Computed values

P21/m Nb2Se3(10-1) on Pnma SrCO3(101)
functional: r2SCAN+rVV10
remark: this method failed a lab check: work of separation
work of separation per unit area: 0.39 J/m^2

MoB(112) covered by Cr(110)
functional: r2SCAN+rVV10
remark: this method failed its lab check
interface separation energy: 4.43 J/m^2
work of adhesion (capped at twice the metal surface energy): 4.43 J/m^2
θc: 66 °

GaAs(110) [F4̄3m]/CaSnF₆(011̄2) [R3̄]
functional: r2SCAN+rVV10
work of separation per unit area: 0.49 J/m^2
shortest interatomic distance across the interface: 2.10 Å
dipole potential step across the interface: 0.60 eV

Ba₄Ta₂O₉(101̄0) [P6₃/m]/CuAlO₂(011̄2) [R3̄m]
functional: r2SCAN+rVV10
work of separation per unit area: 0.76 J/m^2
shortest interatomic distance across the interface: 1.89 Å
dipole potential step across the interface: -2.03 eV

AgAlTe₂(110) [I4̄2d]/ZnSnSb₂(110) [I4̄2d]
functional: r2SCAN+rVV10
work of separation per unit interface area: 1.02 J/m^2
shortest interatomic distance across the interface: 2.65 Å
potential energy step across the interfacial dipole layer: 0.05 eV

BaSe₃(100) [P4̄2₁m]/AuBr(001) [P4₂/ncm]
functional: r2SCAN+rVV10
work of separation per unit area: 0.21 J/m^2
shortest interatomic distance across the interface: 3.30 Å
dipole potential step across the interface: 0.24 eV

Co₂FeAl(100) [Fm3̄m]/ZnS(101̄0) [P6₃mc] [4H polytype]
functional: r2SCAN+rVV10
remark: this method failed a lab check: work of separation
work of separation per unit area: 2.00 J/m^2

Pm-3m ThTe(100) on R-3m KNdS2(10-14)
functional: r2SCAN+rVV10
remark: this method failed a lab check: work of separation
work of separation per unit area: 1.15 J/m^2

R-3m PtTe(0001) on P-4m2 HgCdTe2(001) [zincblende (100)]
functional: r2SCAN+rVV10
remark: this method failed a lab check: work of separation
work of separation per unit area: 0.32 J/m^2

ThN(111) [Fm3̄m]/GaN(0001)A [P6₃mc]
functional: r2SCAN+rVV10
remark: this method failed a lab check: work of separation
work of separation per unit area: 3.78 J/m^2

LaYO₃(100) [Pnma]/WSe₂(0001) [P6₃/mmc]
functional: r2SCAN+rVV10
work of separation per unit area: 0.45 J/m^2
shortest interatomic distance across the interface: 3.03 Å
dipole potential step across the interface: 0.00 eV

P-4m2 Ga2AsP(100) [zincblende (110)] on I-42d ZnGeAs2(110)
functional: r2SCAN+rVV10
work of separation per unit interface area: 1.83 J/m^2
shortest interatomic distance across the interface: 2.33 Å
potential energy step across the interfacial dipole layer: 0.00 eV